Simulation summary

- monoclinic GeSiTa2 (space group P2/m, #10): PET-OMAD-S (machine-learned potential) (remark: without LO-TO splitting) highest Γ-point phonon frequency 382 1/cm
- tetragonal Ga2MgN4Sn (space group I-42m, #121): PBEsol min. optical phonon freq. at Γ (imag. as negative) 169.6 1/cm
- Sn2AsS (space group R-3m), -3.6% uniaxial strain along [11-20]: HSE06 cell volume per atom 23.5 Å³/atom
- orthorhombic AuHfIrPt (space group Pmmm, #47): PBEsol cell volume per atom 16.0 Å³/atom
- hexagonal Ga5Si (space group P-62m, #189), at the lattice parameters of Al5Si: WC DOS near E_F (about ±0.2 eV) 0.391 states/eV per atom
- rhombohedral Ga2In5P7 (space group R3m, #160): PBEsol electron effective mass m* 0.07 m₀
- tetragonal N3Nb4: HISS cell volume per atom 11.6 Å³/atom
- orthorhombic Hg4SSe3 (space group Amm2, #38): MS2 cell volume per atom 29.9 Å³/atom
- tetragonal CuHfTi (space group P4/nmm, #129): r2SCAN E_f -0.13 eV per atom
- monoclinic AsIS (space group P2_1/m, #11), at the lattice parameters of AsSBr: HSE06+D3 avg. NN distance r_NN 2.485 Å, average of the 3 shortest interatomic distances from the I site 2.988 Å
- monoclinic BBrClI (space group P2_1/m, #11), at 1 GPa: PET-OMat-S+D3(BJ) (machine-learned potential) min. optical phonon freq. at Γ (imag. as negative) 33.82 1/cm
- hexagonal-diamond Ge (space group P6_3/mmc, #194), uniaxial strain ∥ [1-100]: -1.5%: PBEsol strain energy per atom 2.113 meV atom⁻¹, uniaxial tensile stress (negative in compression) -1.962 GPa